Simulation summary

LuHfPt2SnBi (P-4m2) | r²SCAN | G: 58 GPa | E: 149 GPa
ThTe2S (Cmcm, orthorhombic) | r²SCAN+rVV10 | G: 23 GPa | E: 59 GPa
CaTiTa2V2Co2Ru3Sb6 (P3m1, trigonal) | GGA-PBEsol | G: 56 GPa | E: 146 GPa
Pb2Be4O7 (P6_3mc, hexagonal) | r²SCAN | G: 90 GPa | E: 231 GPa